Simulation summary

When GeMoSe5 in P-1 is calculated with r2SCAN+rVV10, the net magnetic moment is 0.00 μB/atom.
When Na3Mn2P3 in Imma is calculated with r²SCAN, the net magnetic moment is 0.00 μB/atom.
We ran r²SCAN on YMn3O5 in R-3m and found that its net magnetic moment is 0.00 μB/atom.
When Cu5MnSc6O13 in P-6m2 is calculated with r2SCAN+U (remark: the magnetic order is undecided), the net magnetic moment is 0.00 μB/atom.
When Cu2AuSe2 in P21/c is calculated with r2SCAN+rVV10, the net magnetic moment is 0.00 μB/atom.
We ran r²SCAN on BaCaPtAs2 in Pnma and found that its net magnetic moment is 0.00 μB/atom.
We ran r²SCAN on PbIr4Te3 in P63/mmc and found that its net magnetic moment is 0.00 μB/atom.
When BaZn3O4 in P6522 is calculated with r²SCAN, the net magnetic moment is 0.00 μB/atom.
When Ba3MgTe4 in P-421c is calculated with r²SCAN, the net magnetic moment is 0.00 μB/atom.
When W3O5 in P21/c is calculated with r²SCAN, the net magnetic moment is 0.00 μB/atom.
We ran r²SCAN on Al3B7O12N2 in P3m1 and found that its net magnetic moment is 0.00 μB/atom.
When ZrVSi in P4/nmm is calculated with r²SCAN (remark: the magnetic order is undecided), the net magnetic moment is 0.00 μB/atom.
When InTaS4 in P21 is calculated with r2SCAN+rVV10, the net magnetic moment is 0.00 μB/atom.
When InGaO2 in Amm2 is calculated with r²SCAN, the net magnetic moment is 0.00 μB/atom.
When Sr2LaO3 in Pnma is calculated with r²SCAN, the net magnetic moment is 0.00 μB/atom.
When Lu2In3P5 in Pm is calculated with r2SCAN+rVV10, the net magnetic moment is 0.00 μB/atom.
When CeY2H6 in I4/mmm is calculated with r²SCAN (remark: the magnetic order is undecided), the net magnetic moment is 0.00 μB/atom.
When Na3Sr5Nb4V4O24 in P1 is calculated with r²SCAN (remark: the magnetic order is undecided), the net magnetic moment is 0.12 μB/atom.
When CoGa2Al6 in P-62m is calculated with r²SCAN, the net magnetic moment is 0.00 μB/atom.
When ErMnGa in Pnma is calculated with r²SCAN (remark: 4f moments left out), the net magnetic moment is 0.00 μB/atom.
We ran r²SCAN on BaTiP2 in R-3m and found that its net magnetic moment is 0.00 μB/atom.
When Ba2OSe in Pmmn is calculated with r2SCAN+rVV10, the net magnetic moment is 0.00 μB/atom.
We ran r²SCAN on silica (SiO2) in Pbca and found that its net magnetic moment is 0.00 μB/atom.
When TiTaO4 in Pmma is calculated with r2SCAN+U (remark: the magnetic order is undecided), the net magnetic moment is 0.12 μB/atom.